Computed values

| Crystal | Symmetry | Functional | Lowest q = 0 optical phonon frequency ν_opt (minus sign if imaginary) [1/cm] |
|---|---|---|---|
| tungsten arsenide (WAs2) | Cmc2_1 | PET-OMat-S (machine-learned potential) | 117.7 |